Computed values

Calculations on the breaking of the Ga-P bond in a cluster model of GaP, Ga(OH)2(H2O)-PH2, on reaction with OH⁻ in the aqueous phase (4 further explicit waters, etchant at 1 mol/L, an alternative to the lowest path found, hydrolysis) with ωB97M-V/C-PCM//B3LYP-D4 (remark: this method missed its lab check; the metal has fewer neighbors than in many solids, so may react far more easily than its film; the metal may hold too few waters; ωB97M-V's barriers on metals are below measured ones) yield a Gibbs free energy of activation ΔG‡ at 25 °C for the greatest climb from the reactants or any previously reached minimum of 112.3 kJ mol⁻¹.
With PBE0-D3(BJ)/SMD//B3LYP-D4, we obtain for the aqueous Si(OH)3-OSi(OH)3 + H3PO4 + H3O⁺ reaction (Si–O cleavage, SiO2 cluster model) (3 further explicit waters, etchant at 1 mol/L, its parts already together, an alternative to the lowest path found, associative path) (remark: this method missed its lab check) a Gibbs free energy of activation ΔG‡ at 25 °C for the greatest climb from the reactants or any previously reached minimum of 65.6 kJ mol⁻¹.
With r2SCAN-D4/SMD//B3LYP-D4, we obtain for the aqueous cleavage of the Hf-O bond of Hf(OH)3-OTi(OH)3 (a cluster model of doped or mixed HfO2) by F⁻ (3 further explicit waters, etchant at 1 mol/L, an alternative to the lowest path found, a path on which the metal first binds the new group) (remark: this method missed its lab check; the metal has fewer neighbors than in many solids, so may react far more easily than its film; the metal may hold too few waters; ωB97M-V's barriers on metals are below measured ones; forms with a further bridge, which can be much lower, were left out) a Gibbs free energy of activation ΔG‡ at 25 °C for the greatest climb from the reactants or any previously reached minimum of 59.8 kJ mol⁻¹.
Calculations on cleavage of the Si–O bond in Si(CH3)3-OSiH3, a molecular model of low-k organosilicate glass, by aqueous HF (3 further explicit waters, etchant at 1 mol/L, associative path) with DLPNO-CCSD(T)/CBS//B3LYP-D4 plus ωB97M-V/SMD solvation (remark: this method missed its lab check) yield a Gibbs free energy of activation ΔG‡ at 25 °C for the greatest climb from the reactants or any previously reached minimum of 120.6 kJ mol⁻¹ and a log₁₀(k_TST/s⁻¹) per bond (25 °C, [etchant] = 1 M) of -8.3.
Calculations on the aqueous cleavage of the Si-O bond of SiF-O at a corner of the cage Si4O6, whose other corners bear H (a cluster model of SiO2) by HF with H3O⁺ (3 further explicit waters, etchant at 1 mol/L, its parts already together, associative path) with ωB97M-V/SMD//B3LYP-D4 (remark: this method missed its lab check) yield a Gibbs free energy of activation ΔG‡ at 25 °C for the greatest climb from the reactants or any previously reached minimum of 47.7 kJ mol⁻¹ and a common logarithm of the transition-state theory (TST) rate per bond per second with 1 molar pre-associated etchant at 25 °C of 4.4.
Calculations on the SiF-NH + F⁻ reaction (aq, Si–N cleavage, corner site of the Si4(NH)6 cage model of silicon nitride, other corners bearing H) (3 further explicit waters, etchant at 1 mol/L, associative path) with ωB97M-V/SMD//B3LYP-D4 (remark: this method missed its lab check; ωB97M-V's Si-N barriers are far below those from measured etch rates) yield a Gibbs free energy of activation ΔG‡ at 25 °C for the greatest climb from the reactants or any previously reached minimum of 59.1 kJ mol⁻¹, a log₁₀(k_TST/s⁻¹) per bond (25 °C, [etchant] = 1 M) of 2.4 and a log_10 of the per-bond second-order Eyring rate constant (M⁻¹ s⁻¹) at 25 °C in the dilute limit of 2.4.
Calculations on the aqueous cleavage of the B-N bond of B(OH)2-NHBH2 (a cluster model of boron nitride) by water (helped by H3PO4) (3 further explicit waters, etchant at 1 mol/L, associative path) with LC-ωPBE-D3(BJ)/SMD//B3LYP-D4 (remark: this method missed its lab check) yield a Gibbs free energy of activation ΔG‡ at 25 °C for the greatest climb from the reactants or any previously reached minimum of 74.3 kJ mol⁻¹ and a log₁₀(k_TST/s⁻¹) per bond (25 °C, [etchant] = 1 M) of -0.2.
With r2SCAN-D4/SMD//B3LYP-D4, we obtain for the aqueous cleavage of the Si-O bond of SiF3-OGe(OH)3 (a cluster model of SiGe's oxide) by water (helped by H3PO4) (3 further explicit waters, etchant at 1 mol/L, an alternative to the lowest path found, associative path) (remark: this method missed its lab check) a Gibbs free energy of activation ΔG‡ at 25 °C for the greatest climb from the reactants or any previously reached minimum of 41.5 kJ mol⁻¹.
With DLPNO-CCSD(T)/CBS//B3LYP-D4 plus ωB97M-V/SMD solvation, we obtain for HF attack on a B(OH)2-OB(OH)2 cluster representing B2O3 with B–O bond rupture in aqueous medium (3 further explicit waters, etchant at 1 mol/L, an alternative to the lowest path found, associative path) (remark: this method missed its lab check) a Gibbs free energy of activation ΔG‡ at 25 °C for the greatest climb from the reactants or any previously reached minimum of 65.4 kJ mol⁻¹.
With ωB97M-V/C-PCM//B3LYP-D4, we obtain for H3PO4-mediated Si–O bond hydrolysis in Si(OSiH3)2(OCH3)–OSiH3 (SiO2 cluster model) in water (3 further explicit waters, etchant at 1 mol/L, an alternative to the lowest path found, associative path) (remark: this method missed its lab check) a Gibbs free energy of activation ΔG‡ at 25 °C for the greatest climb from the reactants or any previously reached minimum of 140.6 kJ mol⁻¹.
Calculations on the aqueous HF/acetic acid etch step that breaks the Si-O bond of the SiO2 model cluster Si(OH)2F-OSi(OH)3 (3 further explicit waters, etchant at 1 mol/L, its parts already together, an alternative to the lowest path found, associative path) with ωB97M-V/C-PCM//B3LYP-D4 (remark: this method missed its lab check) yield a Gibbs free energy of activation ΔG‡ at 25 °C for the greatest climb from the reactants or any previously reached minimum of 53.8 kJ mol⁻¹.
With LC-ωPBE-D3(BJ)/SMD//B3LYP-D4, we obtain for the splitting of the silicon–nitrogen bond of Si(OH)2-NH in the Si(OH)2NH(SiH2NH) ring, a molecular model of silicon nitride, on reaction with H3PO4 in water (3 further explicit waters, etchant at 1 mol/L, associative path) (remark: this method missed its lab check; rough, as its top isn't a saddle; ωB97M-V's Si-N barriers are far below those from measured etch rates) a Gibbs free energy of activation ΔG‡ at 25 °C for the greatest climb from the reactants or any previously reached minimum of 8.8 kJ mol⁻¹ and a log₁₀(k_TST/s⁻¹) per bond (25 °C, [etchant] = 1 M) of 11.2.
Calculations on the breaking of the Si-O bond in a cluster model of SiO2, SiF3-OSi(OSiH3)3, on reaction with HF2⁻ in the aqueous phase (3 further explicit waters, etchant at 1 mol/L, an alternative to the lowest path found, associative path) with ωB97M-V/SMD//B3LYP-D4 (remark: this method missed its lab check; rough, as a constrained structure stands in for a saddle) yield a Gibbs free energy of activation ΔG‡ at 25 °C for the greatest climb from the reactants or any previously reached minimum of 33.2 kJ mol⁻¹.
Calculations on the aqueous oxidation of the Si-Si bond of SiH-Si across the dimer of a nine-atom cage cut from Si(100) and capped with H (a cluster model of silicon) by H2O2 (3 further explicit waters, etchant at 1 mol/L, an alternative to the lowest path found, one-step oxidation) with r2SCAN-D4/SMD//B3LYP-D4 (remark: this method missed its lab check) yield a Gibbs free energy of activation ΔG‡ at 25 °C for the greatest climb from the reactants or any previously reached minimum of 88.9 kJ mol⁻¹.
With ωB97M-V/C-PCM//B3LYP-D4, we obtain for HF attack on an Al(OH)F(H2O)-OAl(OH)2(H2O) cluster representing Al2O3 with Al–O bond rupture in aqueous medium (3 further explicit waters, etchant at 1 mol/L, a path on which the metal first binds the new group) (remark: this method missed its lab check; the metal has fewer neighbors than in many solids, so may react far more easily than its film; the metal may hold too few waters; ωB97M-V's barriers on metals are below measured ones; forms with a further bridge, which can be much lower, were left out) a Gibbs free energy of activation ΔG‡ at 25 °C for the greatest climb from the reactants or any previously reached minimum of 57.7 kJ mol⁻¹ and a log₁₀(k_TST/s⁻¹) per bond (25 °C, [etchant] = 1 M) of 2.7.
Calculations on aqueous-phase Ge–Si bond scission in the SiGe cluster model GeH2(SiH3)-SiH3 by HO2⁻ without O–O cleavage in the anion (3 further explicit waters, etchant at 1 mol/L, direct path with no adduct) with ωB97M-V/C-PCM//B3LYP-D4 (remark: this method missed its lab check; rough, as its top isn't a saddle; ωB97M-V's barriers for Ge and SiGe are far above those from measured etch rates) yield a Gibbs free energy of activation ΔG‡ at 25 °C for the greatest climb from the reactants or any previously reached minimum of 112.1 kJ mol⁻¹ and a log₁₀(k_TST/s⁻¹) per bond (25 °C, [etchant] = 1 M) of -6.8.